DFT results

1. trigonal Sn4C3Ge (#156): LDA (remark: doubtful: it includes the strain energy of another functional's geometry) energy of formation 0.82 eV/atom
2. trigonal HfZrCN (#156): PBE energy of formation -0.80 eV/atom
3. cubic Ba2ZrSnO6 (#225): rSCAN energy of formation -3.11 eV/atom
4. hexagonal Pd4GeSn (#187): PBEsol energy of formation -0.47 eV/atom
5. rock-salt calcia: PBE energy of formation -3.17 eV/atom; vs experiment: formation enthalpy = -636 kJ/mol (298 K)
6. rhombohedral HfWCTi (#160): PBEsol energy of formation -0.22 eV/atom
7. tetragonal BaSrZr2O6 (#123): LDA energy of formation -3.86 eV/atom
8. tetragonal Sr2HfTiO6 (#83): MACE-MPA-0 (machine-learned potential) energy of formation -3.40 eV/atom
9. WMoSSe3 (Cm): r2SCAN+rVV10 (remark: doubtful: it includes the strain energy of another functional's geometry) energy of formation -0.75 eV/atom
10. orthorhombic LaPb2TaO6 (#25): PBE (remark: doubtful: it includes the strain energy of another functional's geometry) energy of formation -2.21 eV/atom
11. rhombohedral HgMnSe2 (#160): PBE energy of formation -0.29 eV/atom
12. monoclinic Ta2F (#12): PET-MAD-S 1.6 (machine-learned potential) energy of formation -1.05 eV/atom
13. orthorhombic MoWO5 (#26): r2SCAN (remark: doubtful: it includes the strain energy of another functional's geometry) energy of formation -2.01 eV/atom
14. SbB3N4 (P-6m2): r2SCAN+rVV10 (remark: doubtful: it includes the strain energy of another functional's geometry) energy of formation 1.06 eV/atom
15. orthorhombic CoNi3Si2 (#26): LDA energy of formation -0.64 eV/atom
16. rhombohedral Ga4PAsSb2 (#160): LDA energy of formation -0.21 eV/atom
17. trigonal CuBSe2 (#156): PET-OMAD-S (machine-learned potential) energy of formation 0.07 eV/atom
18. cubic SrPbTa2O6 (#225): PBEsol (remark: doubtful: it includes the strain energy of another functional's geometry) energy of formation -2.57 eV/atom
19. orthorhombic Sc2TiO5 (#36): PBEsol energy of formation -3.48 eV/atom
20. rhombohedral RuAl2B6 (#166): PBEsol energy of formation -0.04 eV/atom
21. MgCd4Se5 (I-4m2): PBEsol energy of formation -0.69 eV/atom
22. WMoTe4 (P-6m2): LDA energy of formation -0.22 eV/atom
23. hexagonal TaCu (#187): PBE energy of formation 0.24 eV/atom
24. tetragonal TiWO5 (#107): PW91 (remark: doubtful: it includes the strain energy of another functional's geometry) energy of formation -2.50 eV/atom
25. InBNAs (P-6m2): PET-MAD-S 1.6+D3(BJ) (machine-learned potential) energy of formation 0.32 eV/atom
26. hexagonal BN (boron nitride) (#187): r2SCAN (remark: doubtful: it includes the strain energy of another functional's geometry) energy of formation -1.42 eV/atom; vs experiment: BN (phase not stated): formation enthalpy = -254.4 kJ/mol (298 K)
27. monoclinic LaTaCl8 (#3): PBEsol (remark: doubtful: it includes the strain energy of another functional's geometry) energy of formation -1.84 eV/atom
28. orthorhombic PtCu5Al6 (#47): rev-vdW-DF2 (remark: doubtful: it includes the strain energy of another functional's geometry) energy of formation -0.31 eV/atom
29. tetragonal SrAu2Se4 (#88): MACE-MPA-0 (machine-learned potential) energy of formation -0.59 eV/atom
30. CdZn2O3 (P3m1): MACE-MPA-0 (machine-learned potential) energy of formation -1.39 eV/atom
31. Nb2SeTe3, two-dimensional structure: PBEsol energy of formation -0.52 eV/atom
32. cubic MnTe2 (manganese ditelluride) (#205): rev-vdW-DF2 energy of formation -0.10 eV/atom; vs experiment: formation enthalpy = -30 kcal/mol (298 K)